{"formula": "ZnInGaS4", "sg": "I-4", "xc": "r2SCAN meta-GGA", "remark": "without LO-TO splitting", "highest-frequency Γ mode without LO–TO splitting [1/cm]": 361}
{"formula": "Pt5Se6Te4", "sg": "P3m1", "case": "+0.75% uniaxial strain along [11-20]", "xc": "rVV10", "remark": "without LO-TO splitting", "highest-frequency Γ mode without LO–TO splitting [1/cm]": 188}